monoclinic O4SrTe [No. 15]; DFT (LDA) (remark: doubtful); hole effective mass (harmonic mean over directions) 2.604 mₑ
monoclinic Au4Ag5In intermetallic [No. 12], (100) slab, 7.2 Å thick; DFT-PBEsol (remark: doubtful); average DOS within approximately ±0.2 eV of the Fermi level 0.230 states/eV per atom
U3O8 [Cmmm], (100) surface, 10.4 Å film; PBEsol+U (remark: doubtful); workfunction 5.7 eV
tetragonal Rh8Sn intermetallic [No. 139], (001) slab, 7.7 Å thick; DFT-PBEsol; specific surface energy 2.5 J m⁻²
Zr3Ir4 [R-3], Pt substituting for Ir (14-fold site), 1 in 16; DFT (r2SCAN); average DOS within approximately ±0.4 eV of the Fermi level 0.551 states/eV per atom
tetragonal Y2CoZn intermetallic [No. 123]; DFT-PBEsol; length of lattice vector a 3.371 Å; lattice constant c 7.010 Å; crystallographic density Dx 6.298 g/cm3; average nearest-neighbour interatomic distance 2.919 Å; minimum interatomic distance 2.877 Å
hexagonal tungsten titanium molybdenum telluride W2TiMoTe8 [No. 187], neutral Ti-on-W antisite, 36-atom cell, chemical potentials of the pure elements; r2SCAN+rVV10; ΔEf -1.4 eV
tetragonal ordered K0.5Na0.5MgBi [No. 99], Ge replacing Bi (site 1 of 2), 1/8 substitution; DSH; computed ε(lowest unoccupied) − ε(highest occupied) 0.000 eV; maximum site-projected spin moment 0.184 Bohr magnetons
La6Rh2CoPt [R3], Pd substituting for Rh (next to 1 Co and 6 La), 1 in 8; DFT (LDA) (remark: doubtful: it includes the strain energy of another functional's geometry); substitution energy 0.1 eV
rhombohedral La2YSc intermetallic [No. 160], (11-20) slab, 7.0 Å thick; BLYP (remark: doubtful: it includes the strain energy of another functional's geometry); specific surface energy 0.8 J m⁻²
CdHg2S3 [I-4m2], neutral S vacancy (next to 4 Hg), 30-atom cell, from the pure elements; DFT (LDA) (remark: doubtful: it includes the strain energy of another functional's geometry); ΔEf 2.1 eV
marcasite-type N2Ru, vanadium replacing Ru, 1/8 substitution; DFT-PBEsol; substitution energy -1.4 eV